DFT (r2SCAN) gives O in the Σ5 (001) twist grain boundary of FCC Cu (most stable interstitial site, one solute atom per 0.64 nm²) (remark: this method missed its lab check) an impurity segregation energy, bulk Cu interstitial site as zero (negative = exothermic segregation) of -0.85 eV.